Calculated properties

Nb-Ni-Al compound NbNi6Al in P63/mmc / DFT-r2SCAN / average volume per atom 11.5 Å3/atom